First-principles data

Within MACE-MPA-0 (machine-learned potential), CoTlSi in P21/m is found to have a bulk modulus of 58 GPa.
AgAuSn2 in P4/mmm was studied in DFT (LDA), where its bulk modulus equals 92 GPa.